When monoclinic Ga<sub>3</sub>AlN<sub>2</sub>P<sub>2</sub> [Cm] (under uniaxial strain of +1.5% in the [010] direction) is calculated with SCAN, the calculated band gap is 0.50 eV. We ran DD-r²SCANH on HfSn2S6 [R-3] (at 1 GPa) and found that its calculated band gap is 1.65 eV. When triclinic MgGaAlSeSTe<sub>2</sub> [P1] (+1.5% biaxial strain parallel to (010), zero out-of-plane strain) is calculated with r²SCAN+D4, the calculated band gap is 2.19 eV. When orthorhombic GaAl<sub>2</sub>As<sub>3</sub> [C222<sub>1</sub>] (constrained to the GaAl<sub>2</sub>P<sub>3</sub> lattice) is calculated with evGW0@r²SCAN, the calculated band gap is 1.71 eV. We ran HISS+SOC on orthorhombic Na<sub>2</sub>GeBr<sub>4</sub> [Cmmm] and found that its calculated band gap is 3.91 eV. We ran DFT-HSE06 on triclinic PbWS<sub>4</sub> [P1] and found that its calculated band gap is 0.00 eV. We ran r²SCAN+D3(BJ) on Mg5CdZn4Sn2 [I4/mmm] (+2.4% biaxial strain in the (001) plane) and found that its calculated band gap is 0.00 eV. We ran GW (G₀W₀@r²SCAN) on rhombohedral magnesium cyanamide [R-3m] and found that its calculated band gap is 6.45 eV. When half-Heusler ZrRhBi (biaxially strained by +1% in the (001) plane) is calculated with PBEsol+DMFT, the calculated band gap is 0.89 eV. When TaFeRh2 [P4/mmm] (on the lattice of TaRuRh2) is calculated with HISS, the calculated band gap is 0.00 eV. When RuNO2F6 [Cmmm] is calculated with rVV10, the calculated band gap is 1.21 eV. We ran DFT-HSE06 on trigonal InAl<sub>3</sub>P<sub>3</sub>As [P3m1] and found that its calculated band gap is 2.13 eV. We ran SCAN on monoclinic calcium peroxide [C2/c] and found that its calculated band gap is 3.46 eV. When monoclinic CaLaZn [Cm] is calculated with HISS+SOC, the calculated band gap is 0.00 eV. We ran DFT (LDA) on tetragonal Nb<sub>3</sub>S<sub>2</sub> [I4/mmm] and found that its calculated band gap is 0.00 eV. We ran HISS on 2H-tungsten diselenide and found that its calculated band gap is 1.56 eV. As measured, it has a band gap of 1.2 eV (indirect).